DFT results

r2SCAN gives hydrogen in an interstitial position (H_i) in Ta2N in P-31m, No. 162 (most stable position, H coordination: 6 Ta + 2 N) a H LVM energy (lowest of 3 modes, fixed host) of 60 meV, a H vibrational energy ħω (middle of three modes, frozen host lattice) of 61 meV and a highest vibrational mode energy ħω of H (host atoms fixed) of 147 meV.
r2SCAN predicts that hydrogen in an interstitial position (H_i) in TiSi2 in Fddd, No. 70 (most stable position, H coordination: 2 Si + 2 Ti) has a H LVM energy (lowest of 3 modes, fixed host) of 101 meV, a H vibrational energy ħω (middle of three modes, frozen host lattice) of 130 meV and a highest vibrational mode energy ħω of H (host atoms fixed) of 181 meV.
r2SCAN predicts that H migration by the interstitial mechanism in RuO2 in P42/mnm (at the highest saddle for diffusion along [001], H next to 2 O) (remark: run without spin, though r2SCAN would give the crystal moments) has a ħω of H (softer of two modes perpendicular to the path, fixed host) of 151 meV and a higher vibrational energy ħω of H perpendicular to the migration path (host atoms fixed) of 194 meV.
r2SCAN predicts that interstitial H in Mo in Im-3m (most stable site, H next to 4 Mo) has a H LVM energy (lowest of 3 modes, fixed host) of 133 meV, a H vibrational energy ħω (middle of three modes, frozen host lattice) of 186 meV and a highest vibrational mode energy ħω of H (host atoms fixed) of 186 meV.
RPBE predicts that hydrogen in an interstitial position (H_i) in Co in P63/mmc, No. 194 (ferromagnetic, energetically preferred site, H with 6 Co neighbors) has a H LVM energy (lowest of 3 modes, fixed host) of 106 meV, a H vibrational energy ħω (middle of three modes, frozen host lattice) of 113 meV and a highest vibrational mode energy ħω of H (host atoms fixed) of 113 meV.
r2SCAN gives H trapped at a vacancy in W in Pm-3n (the lowest of the inequivalent W sites, H next to 4 W) a H LVM energy (lowest of 3 modes, fixed host) of 48 meV, a H vibrational energy ħω (middle of three modes, frozen host lattice) of 122 meV and a highest vibrational mode energy ħω of H (host atoms fixed) of 126 meV.
r2SCAN predicts that the V_Si–H complex in Mo3Si in Pm-3n, No. 223 (H coordinated by 3 Mo) has a H LVM energy (lowest of 3 modes, fixed host) of 104 meV, a H vibrational energy ħω (middle of three modes, frozen host lattice) of 104 meV and a highest vibrational mode energy ħω of H (host atoms fixed) of 116 meV.
r2SCAN gives hydrogen in an interstitial position (H_i) in VSi2 in P6222, No. 180 (most stable position, H coordination: 2 V + 2 Si) a H LVM energy (lowest of 3 modes, fixed host) of 123 meV, a H vibrational energy ħω (middle of three modes, frozen host lattice) of 137 meV and a highest vibrational mode energy ħω of H (host atoms fixed) of 187 meV.
r2SCAN gives migration of the hydrogen interstitial in IrSi in Pnma, No. 62 (rate-limiting transition state for 3D diffusion, H with 1 Ir and 2 Si neighbors) a ħω of H (softer of two modes perpendicular to the path, fixed host) of 95 meV and a higher vibrational energy ħω of H perpendicular to the migration path (host atoms fixed) of 244 meV.
r2SCAN predicts that hydrogen in an interstitial position (H_i) in Mo3Al in Pm-3n, No. 223 (another low-lying interstitial site, hydrogen adjacent to 3 molybdenum and 1 aluminum atoms, 1.70 Å from the nearest molybdenum position in the perfect crystal) has a H LVM energy (lowest of 3 modes, fixed host) of 143 meV, a H vibrational energy ħω (middle of three modes, frozen host lattice) of 146 meV and a highest vibrational mode energy ħω of H (host atoms fixed) of 216 meV.
r2SCAN gives the V_Si–H complex in TiSi in Pnma, No. 62 (H coordinated by 3 Ti) a H LVM energy (lowest of 3 modes, fixed host) of 88 meV, a H vibrational energy ħω (middle of three modes, frozen host lattice) of 106 meV and a highest vibrational mode energy ħω of H (host atoms fixed) of 162 meV.
r2SCAN gives migration of the hydrogen interstitial in Ti2AlN in P63/mmc, No. 194 (H adjacent to 1 Al and 2 Ti at the highest saddle for diffusion parallel to the (001) plane) a ħω of H (softer of two modes perpendicular to the path, fixed host) of 203 meV and a higher vibrational energy ħω of H perpendicular to the migration path (host atoms fixed) of 215 meV.
r2SCAN gives hydrogen in an interstitial position (H_i) in TiN in Fm-3m, No. 225 (most stable position, H coordination: 4 Ti + 4 N) a H LVM energy (lowest of 3 modes, fixed host) of 164 meV, a H vibrational energy ħω (middle of three modes, frozen host lattice) of 164 meV and a highest vibrational mode energy ħω of H (host atoms fixed) of 164 meV.